Calculated properties

PBE+D3(BJ) gives ordered GaSe₀.₇₅S₀.₂₅ in #156 a unit-cell edge length a of 3.737 Å, a lattice parameter c of 15.85 Å, a density of 4.745 g cm⁻³ and a nearest-neighbor distance averaged over all atoms of 2.445 Å.

DFT (PBE) predicts that TaWMoN₃ in #146 ((0001)-plane biaxial strain: -0.75%) has a unit-cell edge length a of 4.992 Å, a lattice parameter c of 8.650 Å, a density of 13.42 g cm⁻³, a nearest-neighbor distance averaged over all atoms of 2.194 Å, a distance from nitrogen to the closest atom in its first coordination shell of 2.191 Å and a longest N bond length in the first coordination shell of 2.209 Å.

r2SCAN meta-GGA gives Ba₂TiSnO₆ in #123 a calculated smallest direct gap of 2.415 eV.

SevenNet-0 (machine-learned potential) predicts that Hg6Se5Te in P3m1 has a C44 of 7.59 GPa, a polycrystalline Poisson's ratio ν (Hill average) of 0.408, a longitudinal wave velocity of the polycrystalline aggregate of 2.593 km s⁻¹, a shear sound speed (polycrystalline) of 1.020 km s⁻¹ and a Debye temperature Θ_D from the average sound velocity of 108.5 K.